cobalt monogermanide [Pnma] by PBEsol+DMFT => long-time d-shell moment in the paramagnet (maximum over sites) 0.213 μB, maximum equal-time d-shell moment 1.377 μB, effective mass enhancement 1.440
α-vanadium pentoxide by PBEsol+DMFT => long-time d-shell moment in the paramagnet (maximum over sites) 0.054 μB, maximum equal-time d-shell moment 1.463 μB
Cr3TiTe8 [R-3m], freestanding sheet, 2-layer by PBEsol+DMFT => long-time d-shell moment in the paramagnet (maximum over sites) 3.116 μB, maximum equal-time d-shell moment 3.382 μB
Fe26Al [Fm-3m] by PBEsol+DMFT => long-time d-shell moment in the paramagnet (maximum over sites) 1.673 μB, maximum equal-time d-shell moment 2.363 μB
(0001)-oriented RhIr2Sc4 surface [R-3m], film thickness 7.3 Å by PBEsol+DMFT => long-time d-shell moment in the paramagnet (maximum over sites) 0.010 μB, maximum equal-time d-shell moment 1.188 μB, effective mass enhancement 1.004
Nb4Hf2CN5 [P3m1], neutral N on the C site, supercell size: 48 atoms by PBEsol+DMFT => long-time d-shell moment in the paramagnet (maximum over sites) 0.055 μB, maximum equal-time d-shell moment 1.625 μB
ilmenite-type zinc metatitanate [R-3], vanadium dopant on a Zn site, with 7.14% vanadium by PBEsol+DMFT => long-time d-shell moment in the paramagnet (maximum over sites) 2.901 μB, maximum equal-time d-shell moment 3.004 μB
(1 0 0)-oriented AlCr5 surface [Cmmm], film thickness 8.2 Å by PBEsol+DMFT => long-time d-shell moment in the paramagnet (maximum over sites) 1.130 μB, maximum equal-time d-shell moment 2.437 μB, effective mass enhancement 1.691
Pt2NiZr5 [P-4m2] by PBEsol+DMFT => long-time d-shell moment in the paramagnet (maximum over sites) 0.074 μB, maximum equal-time d-shell moment 1.053 μB, effective mass enhancement 1.055
Ta3VTi2Ge3 [Amm2] by PBEsol+DMFT => long-time d-shell moment in the paramagnet (maximum over sites) 0.447 μB, maximum equal-time d-shell moment 1.886 μB, effective mass enhancement 1.219
(1 0 0)-oriented Pd5Se surface [C2/m], film thickness 11.5 Å by PBEsol+DMFT => long-time d-shell moment in the paramagnet (maximum over sites) 0.079 μB, maximum equal-time d-shell moment 0.763 μB, effective mass enhancement 1.129
beta-gallium selenide [P6_3/mmc], Fe dopant on a Se site, 1 in every 16 substituted by PBEsol+DMFT => long-time d-shell moment in the paramagnet (maximum over sites) 3.850 μB, maximum equal-time d-shell moment 3.926 μB
dhcp iron monohydride, Co dopant on a Fe site (site 1 of 2), with 6.25% cobalt by PBEsol+DMFT => long-time d-shell moment in the paramagnet (maximum over sites) 1.653 μB, maximum equal-time d-shell moment 2.284 μB
(0 0 1)-oriented CuMg2As2O8 surface [P-1], film thickness 18.6 Å by PBEsol+DMFT => long-time d-shell moment in the paramagnet (maximum over sites) 0.864 μB, maximum equal-time d-shell moment 0.941 μB
Al2GaCr [I4/mmm], neutral Cr on the Ga site, supercell size: 32 atoms by PBEsol+DMFT => long-time d-shell moment in the paramagnet (maximum over sites) 3.398 μB, maximum equal-time d-shell moment 3.652 μB
Ni2FeMgC [P4/mmm] by PBEsol+DMFT => long-time d-shell moment in the paramagnet (maximum over sites) 0.791 μB, maximum equal-time d-shell moment 1.835 μB, effective mass enhancement 1.924